DFT results

Calculations on cubic Ti3VO (space group Pm-3m) (without spin polarization) with r2SCAN meta-GGA yield a theoretical band gap of 0.0 eV.
With HSE06 hybrid DFT, we obtain for triclinic Tl2SiS3 (space group P-1) a theoretical band gap of 2.6 eV. Measurements on Tl2SiS3 (P-1) find a band gap of 2.6 eV.
With r2SCANh, we obtain for CdZn7Te8O32 (space group C2) a theoretical band gap of 2.5 eV.
With r2SCAN meta-GGA, we obtain for tetragonal Fe2MnAl (space group I4/mmm) a theoretical band gap of 0.0 eV.
Calculations on monoclinic Dy3Pt7Ge4 (space group C2/m) with r2SCAN meta-GGA (remark: 4f levels left out) yield a theoretical band gap of 0.0 eV.
With QSGW, we obtain for triclinic Ca4ZrN4 (space group P-1) a theoretical band gap of 3.1 eV.
Calculations on monoclinic ScInTe3 (space group C2/m) with HSE06 hybrid DFT yield a theoretical band gap of 0.8 eV.
With HSE06 hybrid DFT, we obtain for rhombohedral MnAl15Sb12As4 (space group R3m) a theoretical band gap of 0.0 eV.